Computed values

[r2SCAN] InGaZnO4 (P2/m), V(Ga)-Hf(In) pair, ordered cation arrangement, at the In site with 6 O nearest neighbours, mean distance 2.19 Å, net magnetization 3 μB in charge state +3 and 2 μB in charge state +2 (remark: the same atoms are lower as another defect; the spin is unsure; one charge would lose its carrier to a band; such values missed their lab check): Franck–Condon shift dFC in charge state +3, from the geometry of charge state +2 = 0.58 eV
[r2SCAN+rVV10//rev-vdW-DF2] WCl5 adsorbed on Si-terminated tetragonal WSi2(112) precovered with 5.6 I per nm², 1.24 nm² cell (remark: the same calculation in rev-vdW-DF2 missed its lab check on clean surfaces; the surface itself rearranges; the layer rearranges into a higher form than its reference, and a lower one may exist; the layer has a lower arrangement that the search missed; may include a further rebuilding of the surface; it binds differently on the clean surface): shift in adsorption energy vs. the clean surface (positive if weaker) = 2.47 eV